compound & system & method & remark & isotropic ⁷³Ge hyperfine coupling a [MHz] & axial ⁷³Ge hyperfine coupling b (A∥ = a + 2b) [MHz] \\
\hline
zinc-blende SiGe & interstitial H atom, an ordered alloy, charge 0, spin 1/2, about C3v symmetry, nucleus: Ge with 4 Si at 2.40 to 2.42 Å, 4.0 Å from the atom with the most spin, mean of 3 alike & DD-PBE0 on HSE06 geometries & this charge is never the stable one; probably depends on the cell's size; sensitive to the k-mesh; the isotropic part lacks core polarization & -1.64 & -1.38 \\
diamond-cubic Ge & Ge vacancy, at the measured lattice, charge -3, spin 1/2, about C1 symmetry, nucleus: Ge with 3 Ge at 2.49 to 2.53 Å, with the most spin & HSE06 & probably depends on the cell's size; sensitive to the k-mesh; the isotropic part lacks core polarization & -183 & -7.50 \\
rutile GeO$_2$ & interstitial H atom next to a Ge vacancy defect, charge -2, spin 1/2, about Cs symmetry, nucleus: Ge with 6 O at 1.86 to 1.92 Å, 1.92 Å from the atom with the most spin & HSE06 & the isotropic part lacks core polarization & 10.6 & 0.27 \\